Simulation summary

- α-quartz SiO2 [P3221], As on Si's site next to Ge on Si's site, charge 0, spin 1/2, about C1 symmetry, nucleus: O with 1 Ge at 1.75 Å and 1 As at 1.86 Å, 1.86 Å from the atom with the most spin: PBEsol on HSE06 geometries (remark: this charge is never the stable one) isotropic hyperfine parameter a for ¹⁷O -79.2 MHz, anisotropic ¹⁷O hyperfine coupling constant b (A∥ = a + 2b) -46.8 MHz, ¹⁷O nuclear quadrupole coupling e²Qq/h 6.60 MHz, local spin population from Voronoi analysis 0.280 electrons
- α-Al2O3 [R-3c], C on Al's site next to interstitial H, charge -1, spin 1/2, about C1 symmetry, nucleus: O with 1 C at 1.40 Å and 3 Al at 1.83 to 2.20 Å, 1.4 Å from the atom with the most spin: r²SCAN on HSE06 geometries (remark: this charge is never the stable one; in a test radical the isotropic part was over 25% off the all-electron value) isotropic hyperfine parameter a for ¹⁷O -30.8 MHz, anisotropic ¹⁷O hyperfine coupling constant b (A∥ = a + 2b) -15.3 MHz
- monoclinic HfO2 [P21/c], As on Hf's site, charge 0, spin 1/2, about C1 symmetry, nucleus: O with 1 As at 1.79 Å and 2 Hf at 2.13 to 2.18 Å, 1.79 Å from the atom with the most spin: DD-PBE0 on HSE06 geometries (remark: this charge is never the stable one) isotropic hyperfine parameter a for ¹⁷O -27.6 MHz, anisotropic ¹⁷O hyperfine coupling constant b (A∥ = a + 2b) -15.9 MHz, ¹⁷O nuclear quadrupole coupling e²Qq/h -6.31 MHz, local spin population from Voronoi analysis 0.087 electrons